First-principles data

| crystal | space group | method | remark | formation energy referenced to the I4/mmm phases of Rb2HfCl4Br2 and Cs2HfCl4Br2 [meV atom⁻¹] |
|---|---|---|---|---|
| CsRbHfCl4Br2 | I-4m2, tetragonal | DFT (LDA) | doubtful: the cell and its end members may not have kept one structure | 2.059 |